DFT results

clean Cu(111) vs. SiOCH modelled as methylated a-SiO2 with 2.8 Si-CH3/nm² and 1.4 OH/nm², initial uptake of HfCl4 after the inhibitor (dimethylamino)trimethylsilane (100 Pa; a layer with a one-molecule gap in each cell wherever it stays, which leaves SiOCH with none), precursor partial pressure 10 Pa; transition-state theory on r2SCAN+rVV10 (no better than guessing on published processes) (remark: this method missed its lab check on sticking probabilities; first steps on ideal surfaces, not a film's selectivity; one patch of a glass that a learned potential made; the limits are for a further step that takes 1 s or no time; the slab may have a lower form; this approach missed its lab check on selectivity); lower bound on log10 of the ratio of uptake rates, Cu(111) to SiOCH, at 150 °C -2.3; lower bound on log10 of the ratio of uptake rates, Cu(111) to SiOCH, at 250 °C -4.2; lower bound on log10 of the ratio of uptake rates, Cu(111) to SiOCH, at 350 °C -5.4; log10(uptake rate on Cu(111) / uptake rate on SiOCH) at 150 °C, upper limit 0.7; log10(uptake rate on Cu(111) / uptake rate on SiOCH) at 250 °C, upper limit 1.4; log10(uptake rate on Cu(111) / uptake rate on SiOCH) at 350 °C, upper limit 1.8